Compound; Space group; Functional; Remark; Result
Cr3RhTe8; R-3m; r²SCAN+rVV10; -; "number of electrons in occupied 5p states per Te atom 4.2; occupied Te 5p band centre relative to E_F -2.57 eV"
Ba3Rh7B2; R-3m; r²SCAN; -; incompressibility 113 GPa
InZr4N3; P63/mmc; HSE; -; computed SOC-corrected band gap 0.00 eV
Nb10SrSiO19; #173; r²SCAN; -; "effective mass of holes in the a–b plane 8.1 m_0; c-axis hole effective mass 8.1 m_0"
VPbF7; #2; r²SCAN+rVV10; -; E(VB) − E(VB−1) 0.53 eV
Sn2Pd9Mg; #123; r²SCAN; -; "Pd-4d N(E_F) per eV per Pd atom 0.65; Sn-5s N(E_F) per eV per Sn atom 0.13; Sn-5p N(E_F) per eV per Sn atom 0.19"
ZnPtTiMg; #216; r²SCAN; -; "Re ε_r at 633 nm wavelength -3.9; imaginary part of the relative permittivity at 633 nm 17"
Li4FeW3O12; P2; r²SCAN+U; -; "m_e* (DOS) 1.8 m_0; electron effective density of states (Nc) at 300 K 5.9e+19 per cm³; energy offset of the next same-spin conduction band 0.16 eV; spin splitting between the conduction band edges 0.06 eV; effective mass of holes 21 m_0; hole density-of-states effective mass 8.5 m_0"
Rb4SiO4; #2; HSE; -; computed bandgap energy 4.18 eV
WCo3; Pm-3m; r²SCAN; -; "W atomic magnetic moment μ(W) -0.18 μ_B; Co atomic magnetic moment μ(Co) 0.48 μ_B"
LaAgSeS; R-3m; r²SCAN+rVV10; elastically unstable; "11 component of the elastic stiffness tensor in Voigt notation 92.4 GPa; 12 component of the elastic stiffness tensor in Voigt notation 54.3 GPa; 13 component of the elastic stiffness tensor in Voigt notation 46.8 GPa; 33 component of the elastic stiffness tensor in Voigt notation 82.9 GPa; 44 component of the elastic stiffness tensor in Voigt notation -6.3 GPa; 14 component of the elastic stiffness tensor in Voigt notation -1.6 GPa"
Zr2Pd4In3; P-3m1; r²SCAN; -; "reflectance at 450 nm 45 %; reflectance at 550 nm 45 %; reflectance at 633 nm 44 %; reflectance at 650 nm 45 %"
WTi; #65; r²SCAN; metallic, and in good metals electrons carry most of the heat; "carrier thermal conductivity LσT at 300 K calculated with PBEsol 38 W/m-K; B/G 3.63; longitudinal elastic wave velocity (v_l) 4.76 km/s; transverse speed of sound 2.14 km/s; average speed of sound 2.41 km/s; θ_D 285 K; minimum lattice thermal conductivity κ_min 0.79 W/m-K"
ScLaSi; #139; r²SCAN; -; "volume-specific absorption cross-section σ_abs/V of a small sphere in H₂O (400–700 nm) 17 μm²/μm³; volume-specific absorption cross-section σ_abs/V of a small sphere in H₂O (700–1350 nm) 4.6 μm²/μm³"
C2H8AgAsF6N2; #62; r²SCAN+rVV10; -; "number of electrons in occupied 4d states per Ag atom 9.8; Ag 4d-band center vs. VBM (occupied states) -1.91 eV; number of electrons in occupied 2p states per C atom 2.9; C 2p-band center vs. VBM (occupied states) -5.65 eV; number of electrons in occupied 4s states per As atom 0.6; As 4s-band center vs. VBM (occupied states) -12.13 eV"
UAc2O6; #71; r²SCAN; -; "average volume of actinium atoms by Bader partitioning 20.8 Å^3; average volume of uranium atoms by Bader partitioning 14.3 Å^3; average volume of oxygen atoms by Bader partitioning 13.5 Å^3"
La3PTe2; P-3m1; r²SCAN+rVV10; -; "reflectance at 450 nm 26 %; reflectance at 550 nm 20 %; reflectance at 633 nm 13 %; reflectance at 650 nm 13 %"
AgIrB; #43; r²SCAN; -; atomic volume 13.2 A^3/atom
Ba3AlAs3; Pnma; HSE; -; "computed min. direct gap 1.00 eV; computed SOC-corrected band gap 0.94 eV"
FeMnSrP2; #119; r²SCAN; -; "average Bader charge of Sr 1.46 e; average Bader charge of Mn 0.79 e; average Bader charge of Fe 0.47 e; average Bader charge of P -1.36 e"
La2CuN; Cmcm; r²SCAN; -; "NN La–N separation 2.58 Å; nearest-neighbour Cu–Cu distance 2.84 Å"
Ga2NiHo; #63; r²SCAN; -; "volume-specific absorption cross-section σ_abs/V of a small sphere in H₂O (400–700 nm) 16 μm²/μm³; volume-specific absorption cross-section σ_abs/V of a small sphere in H₂O (700–1350 nm) 5.0 μm²/μm³"
RuNi4W; #65; r²SCAN; -; "volume-specific absorption cross-section σ_abs/V of a small sphere in H₂O (400–700 nm) 9.0 μm²/μm³; volume-specific absorption cross-section σ_abs/V of a small sphere in H₂O (700–1350 nm) 2.6 μm²/μm³"
VCuRbCl6; #5; r²SCAN+U+rVV10; -; "width of the fully spin-polarized energy window below the VBM 0.36 eV; opposite-spin CBM relative to the overall CBM 1.84 eV"